Computed values

Compound  System  Functional  Remark  Result
gaseous MnCp(CO)(NH3)  name: ammine(carbonyl)(cyclopentadienyl)manganese  ωB97X-D3(BJ)  a ground state's spin is unsure  distance from the Mn centre to the nearest ligand C atom 1.775 Å; longest center-to-ligand Mn–C distance 2.230 Å; Mn-N internuclear distance 2.097 Å; angle at Mn between C and the center of the Cp ring 129 degrees; bond angle ∠(C–Mn–N) 99 degrees; ∠Cp–Mn–N 132 degrees
gaseous MnCp(CO)2(OH2)  name: aquadicarbonyl(cyclopentadienyl)manganese  ωB97X-D3(BJ)  -  distance from the Mn centre to the nearest ligand C atom 1.788 Å; longest center-to-ligand Mn–C distance 2.167 Å; Mn–O interatomic distance (central atom to ligand) 2.149 Å; θ(C–Mn–C) 93 degrees; angle at Mn between C and the center of the Cp ring 123 degrees; bond angle ∠(C–Mn–O) 96 degrees